LAK on r2SCAN geometries run on amorphous InGaZnO4, Ga atom (bonded to 5 O; 2.51 Å from the defect) at an O vacancy holding two H (charge +2; as one H on metal and a hydroxyl; the missing O was bonded to 2 In and 1 Zn; nearest metals In at 2.0 Å, In at 2.3 Å, Zn at 2.7 Å, Ga at 3.4 Å and Ga at 3.6 Å) (remark: such values missed their lab check; a learned potential made the glass; the structure isn't a minimum in HSE06) finished: ⁷¹Ga quadrupole coupling C_Q (eQV_zz/h) = 8.8 MHz